Simulation summary

DFT-r2SCAN predicts that monoclinic Ba4Ca3Sr2 (C2/m) has a ΔHf of 0.00 eV per atom.